Calculated properties

Compound, Symmetry, Functional, Strongest IR peak position [cm-1], Intensity of the strongest infrared line [km/mol], Total intensity of the IR-active modes [km/mol], Maximum polar LO phonon wavenumber [cm-1]
Rb2NaCoF6, Immm, r2SCAN+U and HSE06, 467, 365, 1934, 549